DFT results

Crystal & Symmetry & System & Method & Surface energy [J/m2] \\
\hline
Mg3Ni2Ge & Fd-3m & (100) surface, no spin & r2SCAN & 1.35 \\
CsCuTe4W & I-4, no. 82 & (130) surface plane & r²SCAN+rVV10 & 0.27 \\